Simulation summary

Compound	Symmetry	System	Method	Remark	Result
tetragonal LaScCu₂O₂Te₂	P4mm	-	hybrid DFT (HSE06)	without LO-TO splitting	highest optical phonon frequency at Γ 456 cm⁻¹
tetragonal ScSbO₄	I4₁/a	-	HISS	without LO-TO splitting	highest optical phonon frequency at Γ 806 cm⁻¹
tetragonal CdZn₃O₄	P4̄m2	-	TASK	-	direction-averaged hole mass mh (harmonic mean) 0.605 m0
Ge4C	R3m	-	r²SCAN+SOC	-	D(E) averaged from about 0.2 eV below to about 0.2 eV above EF 0.090 states/eV per atom
Sn2OFI	Cmme	-	SG4	-	direction-averaged hole mass mh (harmonic mean) 1.093 m0
rhombohedral Ti₂GaC	R3m	-	MACE-MPA-0 (machine-learned potential)	-	formation enthalpy -0.77 eV per atom
tetragonal Sc₃Ni₂Ga	P4/mmm	-	hybrid DFT (HSE06)	-	computed band gap 0.00 eV
rhombohedral NaCu₄P₃	R3̄m	-	DFT (LDA)	-	volume 15.2 Å³/atom
tetragonal SrCaTiPtO₆	I4̄	-	MACE-MPA-0 (machine-learned potential)	-	volume 12.2 Å³/atom
cubic HfFeIrIn	F4̄3m	-1.2% biaxial strain in the (110) plane	DFT (PBEsol)	-	wavenumber of the lowest-lying optical phonon at the Brillouin zone centre (negative if imaginary) 160.2 cm⁻¹
tetragonal HfPd₆Cd	P4/mmm	-	DFT (PBEsol)	-	bulk elastic modulus 180 GPa
LiRuPdIn	F-43m	-	WC	-	formation enthalpy -0.08 eV per atom
monoclinic Ga₅Sb₂As₃	Cm	-	PET-OMAD-S (machine-learned potential)	-	formation enthalpy -0.22 eV per atom
hexagonal CaLiAl	P6̄2m	-	HSEsol	doubtful	D(E) averaged from about 0.2 eV below to about 0.2 eV above EF 0.794 states/eV per atom
monoclinic Cd₄Pb₂Se₃STe₂	C2	-	DFT (r2SCAN)	-	volume 33.6 Å³/atom
SbAs3S2Se4	Cm	-	rVV10	-	Voigt–Reuss–Hill shear modulus 19.87 GPa; Young's modulus (Voigt–Reuss–Hill average) 48.58 GPa; maximum zone-centre phonon frequency ω_max of the modelled cell 241.2 cm⁻¹; Poisson's ratio (Voigt–Reuss–Hill average) 0.222
trigonal BeZn₅S₄Te₂	P3m1	-	DFT (PBEsol)	-	bulk elastic modulus 68 GPa
tetragonal Y₂SiTe	P4/mmm	-	hybrid DFT (HSE06)	-	formation enthalpy -1.20 eV per atom
trigonal TiTa₂V₃N₆	P3m1	on the lattice of TiTa2Nb3N6	r²SCAN+D3(BJ)	-	D(E) averaged from about 0.4 eV below to about 0.4 eV above EF 0.226 states/eV per atom; near-EF spin polarization -27.09 %; largest local magnetic moment (spin contribution) 0.569 Bohr magnetons
rhombohedral Zn₄SeTe₃	R3̄m	on the lattice of Sn4SeTe3	DFT (PBEsol)	-	computed band gap 0.00 eV
trigonal SrCaAu₂Sn₂	P3̄m1	-	DFT (PBEsol)	-	resistivity–mean free path product in the basal plane 23.98 10⁻¹⁶ Ω m²; ρ0λ along c 26.18 10⁻¹⁶ Ω m²; Poisson's ratio (Voigt–Reuss–Hill average) 0.246; longitudinal sound velocity vl (polycrystalline) 3.513 km/s; polycrystalline shear wave velocity 2.040 km/s; Debye characteristic temperature from elastic data 231.4 K
CsSrInCl6	P312	-	DFT (r2SCAN)	-	a 7.164 Å; unit cell dimension c 7.544 Å; ρ 2.714 g/cm^3; avg. NN distance rNN 2.687 Å
tetragonal LaHf₂In₃	P4/mmm	-	DFT (PBEsol)	-	wavenumber of the lowest-lying optical phonon at the Brillouin zone centre (negative if imaginary) 66.29 cm⁻¹
orthorhombic Zn₃Se₂Te	Imm2	-1.5% biaxial strain in the (001) plane	DFT (r2SCAN)	-	maximum first-shell bond length around zinc 2.623 Å; relative change in the (001) interplanar spacing 1.701 %